{"formula": "VAgCaF₆", "sg": "P-31c", "xc": "PBE+U", "net magnetization [μB per atom]": 0.22}
{"formula": "ordered In₀.₈₇₅Ga₀.₁₂₅As₀.₇₅Sb₀.₂₅", "sg": "Pm", "xc": "PBEsol", "shortest bond length from As to its first coordination sphere [angstrom]": 2.469, "largest As–ligand distance in the first coordination shell [angstrom]": 2.682}
{"formula": "Pt2Si", "sg": "I4/mmm", "xc": "MACE-MPA-0 (machine-learned potential)", "remark": "doubtful; without LO-TO splitting", "highest optical phonon frequency at Γ [cm⁻¹]": 304}
{"formula": "HfSrLi₂Ge₂", "sg": "P-62m", "xc": "PET-MAD-S 1.6+D3(BJ) (machine-learned potential)", "remark": "without LO-TO splitting", "highest optical phonon frequency at Γ [cm⁻¹]": 423}
{"formula": "WHfSi₄", "sg": "P2/c", "xc": "MACE-MPA-0 (machine-learned potential)", "remark": "without LO-TO splitting", "highest optical phonon frequency at Γ [cm⁻¹]": 357}
{"formula": "NbHfO₄", "sg": "Cmmm", "xc": "MACE-MPA-0 (machine-learned potential)", "formation energy from the elements [eV/atom]": -3.10}
{"formula": "YbC₆", "sg": "P6₃/mmc", "xc": "r2SCAN", "density of states within about 0.4 eV of the Fermi energy [states/eV per atom]": 0.305}
{"formula": "NbTaO₅", "sg": "Pm", "case": "+1.2% biaxial strain in the (010) plane", "xc": "PBE", "mean atomic volume [Å^3/atom]": 14.4}